{"formula": "Gd4Cr4SiO20", "sg": "#88", "xc": "r2SCAN", "bulk elastic modulus [GPa]": 107}
{"formula": "Pt2AlGe", "sg": "#14", "xc": "PBEsol", "net magnetic moment μ [μB/atom]": 0.00}
{"formula": "BiCuCl4", "sg": "#14", "xc": "r2SCAN", "heat of formation [eV atom⁻¹]": -0.95}
{"formula": "Sr3CdO4", "sg": "#221", "xc": "HSE06", "calculated energy gap [eV]": 1.86}
{"formula": "Rb2Ge2Se5", "sg": "#146", "xc": "r2SCAN+rVV10", "heat of formation [eV atom⁻¹]": -0.77}
{"formula": "La3Al5O12 garnet", "xc": "a learned potential, on slabs that it relaxed and DFT didn't", "area-weighted surface energy of the Wulff shape (MLIP-relaxed slabs, no DFT relaxation) [J/m2]": 1.52, "percentage area of the dominant form in the equilibrium habit, from slabs optimised with a machine-learned interatomic potential and not DFT [%]": 81, "equilibrium crystal shape (ECS) flatness (slabs relaxed by ML potential, not DFT)": 1, "equilibrium morphology elongation (slabs optimised with an ML potential, not with DFT)": 1, "Wulff shape sphericity (MLIP-relaxed slabs, no DFT relaxation)": 0.94}
{"formula": "Na2TeO4", "sg": "#60", "xc": "r2SCAN", "energy gain upon hole self-trapping [eV]": 1.20, "hole polaron level above the VBM [eV]": 2.83}
{"formula": "AgCr2As2S4", "sg": "P-3m1", "xc": "r2SCAN", "calculated energy gap [eV]": 0.00}
{"formula": "V2Ag2C", "sg": "#164", "xc": "a learned potential, on a structure that the potential relaxed and DFT didn't", "equilibrium volume V0 from ML force field relaxation only (no DFT relaxation) [A^3/atom]": 13.35, "formation energy from a machine-learning potential on its own relaxed structure without DFT relaxation [eV atom⁻¹]": -0.176, "MLIP energy above competing phases (MLIP-relaxed structure, no DFT relaxation) [meV/atom]": 123}
{"formula": "Ti5SiSb3", "sg": "#193", "xc": "PBEsol", "density [g/cm3]": 6.79, "energy relative to the most stable decomposition products [meV/atom]": -9, "electronic DOS g(EF) [per eV per atom]": 0.52}
{"formula": "BeSi4O9", "sg": "#5", "xc": "HSE06", "calculated minimum direct band gap [eV]": 7.76}
{"formula": "WZ AlAs", "case": "Ge incorporated on the As sublattice (Ge_As)", "xc": "r2SCAN+rVV10, against HSE06's band edges", "dopant acceptor level above the VBM [eV]": 0.26, "energy separation between the deepest defect level and the nearest band edge [eV]": 0.26}
{"formula": "MgBe3Te4", "sg": "P-4m2", "case": "interstitial H", "xc": "r2SCAN+rVV10, against HSE06's band edges", "donor ionization energy ΔED from the conduction band edge [eV]": 1.93, "acceptor transition level relative to the valence band maximum [eV]": 0.69, "energy separation between the deepest defect level and the nearest band edge [eV]": 0.69, "H⁺ interstitial formation energy at the valence band edge [eV]": 1.39}
{"formula": "MgAl2O4 spinel", "sg": "Fd-3m", "xc": "DD-r2SCANH", "difference between the lowest direct and fundamental band gaps (E_dir − Eg) in DD-r2SCANH [eV]": 0.01}
{"formula": "Ag16Be8Ge7TeO32", "sg": "#5", "xc": "HSE06", "calculated energy gap [eV]": 1.81}
{"formula": "La5Y3O12", "sg": "#156", "xc": "HSE06", "net magnetic moment μ [μB/atom]": 0.00}